orthorhombic Bi3ScBa3 (Cmce), Ag substitutional on Sc (Ag_Sc); the study of a defect (r²SCAN+rVV10, against HSE06's band edges, with one trapped carrier's self-interaction removed); defect formation energy E_f (E_F at midgap, most favorable chemical potentials): 0.83 eV
triclinic In4Cu3AgTe8 (P1), F interstitial defect (F_i); the study of a defect (r²SCAN+rVV10, against HSE06's band edges); defect formation energy E_f (E_F at midgap, most favorable chemical potentials): 0.50 eV; interstitial formation energy at mid-gap (elemental reference): -2.88 eV
monoclinic SnGeTe2 (Pm), Tl substitutional on Ge (Tl_Ge); the study of a defect (r²SCAN+rVV10, against HSE06's band edges); defect formation energy E_f (E_F at midgap, most favorable chemical potentials): -0.56 eV; defect formation energy at mid-gap on the lowest-energy site under the most favorable growth conditions: -0.56 eV
Cd8Te7Se (F-43m), interstitial F; the study of a defect (r²SCAN+rVV10, against HSE06's band edges); defect formation energy E_f (E_F at midgap, most favorable chemical potentials): 0.63 eV; interstitial formation energy at mid-gap (elemental reference): -2.65 eV
RbCaAs (P4/nmm), interstitial H; the study of a defect (r²SCAN+rVV10, against HSE06's band edges, with one trapped carrier's self-interaction removed); defect formation energy E_f (E_F at midgap, most favorable chemical potentials): 1.12 eV
rhombohedral Ga4HgSb4Te (R3m), Ca interstitial defect (Ca_i); the study of a defect (r²SCAN, against HSE06's band edges); defect formation energy E_f (E_F at midgap, most favorable chemical potentials): 1.86 eV; interstitial formation energy at mid-gap (elemental reference): -1.57 eV
hexagonal MoN2 (P-6m2), Po substitutional on N (Po_N); the study of a defect (r²SCAN, against HSE06's band edges); defect formation energy E_f (E_F at midgap, most favorable chemical potentials): 11.68 eV
tetragonal GaBe2CuS4 (I-42m), Ni substitutional on Ga (Ni_Ga); the study of a defect (r²SCAN, against HSE06's band edges); defect formation energy E_f (E_F at midgap, most favorable chemical potentials): -0.20 eV
beta-FeP4, Ni interstitial defect (Ni_i); the study of a defect (r²SCAN, against HSE06's band edges); defect formation energy E_f (E_F at midgap, most favorable chemical potentials): 2.14 eV; interstitial formation energy at mid-gap (elemental reference): 1.14 eV
In4GeS4 (Pa-3), N on Ge's site; the study of a defect (r²SCAN, against HSE06's band edges); defect formation energy E_f (E_F at midgap, most favorable chemical potentials): 2.82 eV
β-NbBiO4, Ni interstitial defect (Ni_i); the study of a defect (r²SCAN, against HSE06's band edges); defect formation energy E_f (E_F at midgap, most favorable chemical potentials): 0.63 eV; interstitial formation energy at mid-gap (elemental reference): 0.60 eV
tetragonal In2SbAs (P-4m2), Li interstitial defect (Li_i); the study of a defect (r²SCAN+rVV10, against HSE06's band edges); defect formation energy E_f (E_F at midgap, most favorable chemical potentials): -0.15 eV; interstitial formation energy at mid-gap (elemental reference): -1.07 eV